Computed values

crystal, case, functional, remark, thermodynamic charge-state transition energy (0/-1) measured from the valence band top of 4H-SiC [eV], thermodynamic charge-state transition energy (0/-2) measured from the valence band top of 4H-SiC [eV], thermodynamic charge-state transition energy (-1/-2) measured from the valence band top of 4H-SiC [eV]
a regular C-C bond near the interface of SiO2 on the polar faces of 4H-SiC (model 4), "1.1 Å into the 4H-SiC from interface 1, the Si face, (0001), of 4H-SiC against SiO2, at a site bonded to 1 C + 3 Si", TASK, one site in one model; one charge is only metastable; the same calculation in HSE06 missed its lab check, 3.89, 3.61, 3.33